First-principles data

VCr₃GaTe₈ (space group No. 160) / r2SCAN+rVV10 / calculated SOC-corrected band gap: 0.00 eV